Q: What does r2SCAN give for B2 ZrOs?
A: The imaginary dielectric function ε2 (interband only) at 0.5 eV is 2.8, the imaginary dielectric function ε2 (interband only) at 0.75 eV is 8.5, the imaginary dielectric function ε2 (interband only) at 1 eV is 18, the imaginary dielectric function ε2 (interband only) at 1.25 eV is 17, the imaginary dielectric function ε2 (interband only) at 1.5 eV is 16 and the imaginary dielectric function ε2 (interband only) at 2 eV is 23.